Calculated properties

Crystal  Space group  System  Method  Formation energy [eV/atom]
rhombohedral SrCaIr₃Rh  R3̄m, no. 166  R3̄m configuration, 25% heteroatomic pairs  GGA-PBEsol  -0.32
trigonal V₂MoS₄Se₂  P3m1, no. 156  -  rev-vdW-DF2  -0.90